{"compound": "orpiment (As2S3)", "space_group": "P21/c", "system": "sheet, 1 layer", "method": "LDA", "calculated minimum vertical band gap [eV]": 2.322, "lab value": "bulk As2S3 (phase not stated): smallest direct gap = 2.8 eV (single crystal, absorption)"}